H3O⁺-assisted Si–O cleavage by aqueous HF in Si(OH)3-OGe(OH)3 (a cluster model of oxidized SiGe), explicit solvation by 3 extra waters, 1 molar etchant in preassociated form, associative channel, distinct from the lowest channel identified | PBE0-D3(BJ)/SMD//B3LYP-D4 (remark: this method missed its lab check) | Gibbs free energy barrier at 25 °C (largest rise from the reactants or any preceding minimum): 60.0 kJ/mol
ordered Hf0.5Zr0.5O2 in Pc, no. 7, platinum-for-hafnium substitution (Pt(Hf)), spin state with total moment 0 μB for defect charge 0 and 1 μB for defect charge -1 | DD-r2SCAN (remark: such values missed their lab check) | PL band width W(0 K) for electron capture by the 0 state: 0.61 eV
the gas-phase reaction SeMe(SiMe3) → SeMe + SiMe3 | a collision-limit estimate on ωB97M(2)//PBE0-D3(BJ) (remark: not checked against measurements) | log10(k∞,max/s⁻¹) at 200 °C: -18.9 | log10(k∞,max/s⁻¹) at 300 °C: -12.4 | log10(k∞,max/s⁻¹) at 400 °C: -7.9
the reaction Ta(NH2)F5* → Ta(HF)(NH)F4* on N-terminated ε-TaN(10-11) | harmonic transition-state theory on RPBE//rev-vdW-DF2 (remark: a bond is so stretched that an adsorbate may be little more than its pieces; the barrier may be far too high, as the path may not begin at the reactant's lowest pose; only an estimate, as no saddle converged) | log10 k_fwd (s⁻¹) at 200 °C: 4.1 | log10 k_fwd (s⁻¹) at 300 °C: 5.7 | log10 k_fwd (s⁻¹) at 400 °C: 6.7 | log10 of the reverse rate constant in s⁻¹ at 300 °C: 5.3
layer of adsorbed CH3 on silicon-terminated NbSi2 (10-12), A = 1.53 nm² | r2SCAN+rVV10//rev-vdW-DF2 (remark: not checked against measurements; the surface itself rearranges; may be far too high, as forms that rebuild the surface were set aside) | coverage-averaged adsorption energy at 9.8/nm², per adsorbate, negative when stable: -1.96 eV
Cu adatom on a free-standing 1T-ZrS2 monolayer with a nearest-neighbour S divacancy across the layer, one vacancy in the top and one in the bottom face, transition state for permeation through the layer | r2SCAN+rVV10 | perpendicular distance from the mid-plane of the sheet: 0.44 Å | Bader charge of Cu: -0.42 e | local magnetic moment on the Cu atom from Hirshfeld partitioning: 0.01 μ_B | total spin magnetic moment: 1 μ_B | shortest Cu–Zr interatomic distance: 2.55 Å | sheet deformation energy: 0.13 eV
an isolated pair of neutral Xe atoms, lowest electronic state found, the interaction energy over the bare nuclei's repulsion | scalar-relativistic r2SCAN (remark: this method missed its lab check on noble gases' repulsion below 80 eV) | interatomic screening function at 0.35 Å separation: 0.0863 | interatomic screening function at 0.4 Å separation: 0.0689 | interatomic screening function at 0.45 Å separation: 0.0556 | interatomic screening function at 0.5 Å separation: 0.0454 | interatomic screening function at 0.6 Å separation: 0.0302 | interatomic screening function at 0.7 Å separation: 0.0214
amorphous Ga-Zn oxide (Ga:Zn = 1:2), Zn atom (bonded to 4 O; 3.70 Å from the defect) at an O vacancy (charge +2; the missing O was bonded to 4 Zn; nearest metals Zn at 2.1 Å, Zn at 2.4 Å, Zn at 2.5 Å, Zn at 2.9 Å and Ga at 3.0 Å) | LAK on r2SCAN geometries (remark: such values missed their lab check; a learned potential made the glass; includes a lasting rearrangement of the glass) | ⁶⁷Zn quadrupole coupling constant (C_Q): 8.7 MHz
P63mc ZnO containing 1.2×10²¹ cm⁻³ of Hf_Zn substitutional defects (2.78% of Zn sites), periodic neutral impurities, r2SCAN lattice of the undoped host, spin-orbit coupling neglected | r2SCAN (remark: the same calculation in HSE06 missed its lab check) | calculated doped-minus-undoped band gap difference using the host-like band edges: -0.061 eV
rutile GeO2 in P4_2/mnm, no. 136, gallium-for-germanium substitution (Ga(Ge)), N_defect = 1e20 cm^-3, charge state -1, free-carrier scattering omitted | PBEsol (partly with r2SCAN force constants) + T-matrix and Boltzmann transport (remark: the same calculation in r2SCAN missed its lab check on dopants that give free carriers; the defect's scattering is probably a little low) | mean inverse phonon lifetime at 1.5 THz from defect-induced force-constant changes alone: 0.029 ns⁻¹ | mean inverse phonon lifetime at 2 THz from defect-induced force-constant changes alone: 0.097 ns⁻¹ | mean inverse phonon lifetime at 3 THz from defect-induced force-constant changes alone: 0.84 ns⁻¹ | mean inverse phonon lifetime at 4 THz from defect-induced force-constant changes alone: 8.3 ns⁻¹ | mean inverse phonon lifetime at 6 THz from defect-induced force-constant changes alone: 18 ns⁻¹ | mean inverse phonon lifetime at 8 THz from defect-induced force-constant changes alone: 28 ns⁻¹
aqueous-phase scission of the silicon–oxygen bond in Si(OSiH3)2F-OSiH3 (a molecular model for SiO2) by the HF2⁻ ion, 3 additional explicit water molecules, 1 M etchant, associative mechanism | DLPNO-CCSD(T)/CBS//B3LYP-D4 plus ωB97M-V/SMD solvation (remark: this method missed its lab check) | Gibbs free energy of the product complex relative to the separated reactants at 25 °C: 8.6 kJ/mol
the aqueous cleavage of the Ge-Ge bond of Ge(SiH3)2(OH)-GeH3 (a cluster model of SiGe) by OH⁻, 3 further explicit waters, etchant at 1 mol/L, associative path | ωB97M-V/SMD//B3LYP-D4 (remark: this method missed its lab check) | G(reactant complex) − G(separated reactants) at 25 °C: 11.9 kJ/mol | ΔG at 25 °C from the separated reactants to the first transition state (Ge–O bond formation with hydrogen transfer): 31.8 kJ/mol | ΔG for forming the first intermediate, an adduct, from the separate reactants at 25 °C: 28.8 kJ/mol | Gibbs free energy of TS2 (Ge–Ge bond cleavage) relative to the separated reactants at 25 °C: 91.9 kJ/mol | Gibbs energy of the 2nd intermediate with respect to the infinitely separated reactants at 25 °C (bond ruptured, new group attached to the centre): 56.3 kJ/mol | G(TS3, H transfer) − G(isolated reactants) at 25 °C: 84.7 kJ/mol
gaseous Ir(MeCp)(CO)⁻, anion of: carbonyl(methylcyclopentadienyl)iridium | ωB97M-V//ωB97X-D3(BJ) | ground-state 2S + 1 value: 2
amorphous Si2N2O surface model with NH2, OH and NH groups at respective areal densities of 1.7, 3.4 and 3.4 nm⁻², reaction O-H* + HfCl4 → O-HfCl3* + HCl at a full inhibitor layer of (dimethylamino)trimethylsilane (bound by SiMe3(NMe2) + H* → SiC3H9* + C2H7N; 2.5 per nm²), less one molecule per cell,, supercell area 1.18 nm², p_gas = 10 Pa | transition-state theory on optB88-vdW//r2SCAN+rVV10 (remark: not checked against measurements; its edge-sharing tetrahedra may be unusually reactive; no saddle was found; one patch of a glass that a learned potential made; the products lie above the transition state; the slab has a lower form; with estimated vibrations) | log10 of the reactive sticking coefficient at 250 °C: -0.7
amorphous In-Ga-Zn oxide (In:Ga:Zn = 5:1:3), In atom (neighbours O at 2.03, 2.05, 2.10 and 2.12 Å; nearest metal In at 3.18 Å; 2.35 Å from the defect) at an O vacancy (charge +1; the missing O was bonded to 4 In; nearest metals In at 2.0 Å, In at 2.3 Å, In at 2.4 Å, In at 2.6 Å and In at 3.7 Å) | r2SCAN (remark: a learned potential made the glass; it may ionize in a larger cell; this form is never the stable one in HSE06) | s-orbital spin population in the atom's PAW sphere: 0.005 electrons | on-site p spin magnetisation within the PAW radius: 0.001 electrons | local d spin magnetization in the PAW sphere: 0.003 electrons
low-cristobalite SiO2 (101) facet terminated by single silanols at 4.9/nm², Cl atom (in C2H5Cl2HfO2; bonded to Hf; one of 2 alike) of the adsorbed product of the step O-HfCl3* + glycol → O-HfCl2(OCH2CH2OH)* + HCl (earlier: HfCl4 binds at O-H and loses Cl as HCl), θ = 0.61 nm⁻² | HSE06 ΔSCF on r2SCAN+rVV10 geometries (remark: not checked against measurements; the product may have lower forms) | Cl 2p3/2 CLS vs. Hf-bonded Cl in gas-phase HfCl4: -1.51 eV
a-In–Ga–Zn–O with cation ratio In:Ga:Zn = 2:1:1, In atom (with a share of the trapped electrons; neighbours O at 2.17, 2.30, 2.33, 2.36 and 2.43 Å; nearest metal Ga at 2.76 Å; 2.96 Å from the defect) at interstitial H (charge -1; as a hydroxyl; nearest metals Zn at 2.5 Å, Ga at 2.8 Å, In at 2.8 Å, In at 3.0 Å and In at 3.0 Å) | HSE06 on r2SCAN geometries (remark: such values missed their lab check, which had only other elements; a learned potential made the glass; it may ionize in a larger cell; metals trap two of the electrons, and in HSE06 such forms are almost never as stable as charge +1) | ¹¹⁵In nuclear quadrupole coupling constant (C_Q): -261 MHz | η (EFG): 0.41
gas-phase dissociative ionization e⁻ + Si(vinyl)3 → Si(vinyl)2 + C2H3⁺ + 2 e⁻ | CCSD(T)//ωB97X-D3(BJ) (remark: not checked against measurements) | thermochemical threshold at 0 K: 11.56 eV
(111) intrinsic stacking fault in a random fcc Ag0.75Cu0.25 alloy, no segregation | PBEsol on r2SCAN geometries (remark: the same calculation in r2SCAN missed its lab check) | planar fault energy: 23.1 mJ/m²
amorphous SiCN:H with a hydrogen content of 39 at.% (simulation cell Si36N22C28H54), one Ne atom | r2SCAN+rVV10 (remark: not checked against measurements; the glass is a bond-switching model) | activation energy for permeation, from the gas phase to the top of the easiest path through the glass (median of 5 cells): 0.11 eV | permeation barrier including zero-point energy, from the gas phase to the top of the easiest path through the glass (median over 5 cells): 0.13 eV | median of E_TS − E_min for diffusion over 5 cells (TS: highest point of the easiest path through the glass, min: lowest-energy site): 0.24 eV | ZPE-corrected diffusion barrier (highest point on the lowest-barrier path through the glass, relative to the most stable site, median of 5 cells): 0.24 eV
rutile TiO2 with 4 In for Ti and 2 O vacancies in 8 formula units, lowest arrangement found, stress-free, space group Imma, the ideal rutile cell's axes a ≤ b | r2SCAN+rVV10 (remark: not checked against measurements; the rutile cell is probably only metastable) | cell parameter a: 4.726 Å | lattice parameter b: 4.726 Å | c-axis length: 3.190 Å | volume per f.u.: 35.48 Å^3 | maximum deviation of the cell angles from 90°: 5.1 deg
gas-phase electron-impact dissociative ionization MoF(OH) + e⁻ → OH⁺ + MoF + 2e⁻ | CCSD(T)//ωB97X-D3(BJ) (remark: not checked against measurements) | thermochemical threshold at 0 K: 17.15 eV
O at the Cu(111)/Al-terminated wurtzite AlN(0001) coincidence interface, 1 solute per 0.72 nm², 13:9 surface unit cell match, twist angle 13.9°, AlN strain -2.2% and -2.2% | PBEsol (remark: not checked against measurements; an idealized interface, with no sites tried inside the AlN) | energy change on moving the solute from an interstitial site in bulk Cu to the most stable segregation site: -2.33 eV
clean Si(001)-2×1, band of the antisymmetric C-H stretch of CH3 bonded to Si (2 modes per cell) at the reacting site after the step SiH3CH3(g) → SiH2CH3* + H* (at neighbouring atoms of two dimers in one row (bare Si and bare Ge)), 2.4 nm² cell | PBEsol (remark: the product may have lower forms) | intensity-weighted band center in the harmonic approximation: 3036 cm^-1